Calculations on V_Cs^{×} in Cs2 F4 O2 Te1 (C2/m) (36-atom cell, from the pure elements) with PBEsol yield a defect formation energy of 5.44 eV. Calculations on Pb_Zn^{×} in La5 Pb3 Zn1 (P6_3/mcm) (36-atom cell, from the pure elements) with r2SCAN yield a defect formation energy of -0.87 eV. With HSE06, we obtain for a neutral Mo vacancy (site 3 of 3) in TiMo7 (R-3m) (32-atom cell, Ti-rich) (remark: doubtful: it includes the strain energy of another functional's geometry) a defect formation energy of 4.43 eV. Calculations on Co_Gd^{×} in Al1 Co1 Gd3 S7 (P6_3) (24-atom cell, from the pure elements) with MACE-MPA-0 (machine-learned potential) yield a defect formation energy of 5.81 eV. With r2SCAN, we obtain for Vac_Cu^{×} (site 1 of 2) in Cu3 S2 Te2 V1 (Cmm2) (32-atom cell, from the pure elements) a defect formation energy of 0.99 eV. Calculations on V_Co^{×} (next to 12 Co) in Co4 Cu1 (I4/mmm) (25-atom cell, Cu-rich) with vdW-DF-cx (remark: doubtful: it includes the strain energy of another functional's geometry) yield a defect formation energy of 2.30 eV. Calculations on Zr_Au^{×} in Au1 Ga1 Zr4 (P4/mcc) (24-atom cell, from the pure elements) with PET-OMat-S (machine-learned potential) yield a defect formation energy of 1.20 eV. Calculations on a neutral Sr vacancy in BaSrSi (Pnma) (24-atom cell, from the pure elements) with PET-OMat-S (machine-learned potential) yield a defect formation energy of 1.83 eV. Calculations on S_i^{×} in Ga2 S1 Te2 (Imm2) (35-atom cell, from the pure elements) with r2SCAN+SOC (remark: doubtful: it includes the strain energy of another functional's geometry) yield a defect formation energy of 1.06 eV. With LDA, we obtain for V_Sc^{×} (next to 2 C, 2 N and 2 O) in C1 N1 O2 Sc4 (I4/mmm) (40-atom cell, from the pure elements) (remark: doubtful: it includes the strain energy of another functional's geometry) a defect formation energy of 6.20 eV. With HSE06, we obtain for In_Ga^{×} (site 3 of 3) in As1 Ga1 In1 Sb1 (Pmm2) (24-atom cell, from the pure elements) (remark: doubtful: it includes the strain energy of another functional's geometry) a defect formation energy of 0.07 eV. Calculations on V_F^{×} (site 3 of 4) in F4 H1 K1 O1 Te1 (P2_1) (32-atom cell, from the pure elements) with PBEsol yield a defect formation energy of 4.49 eV.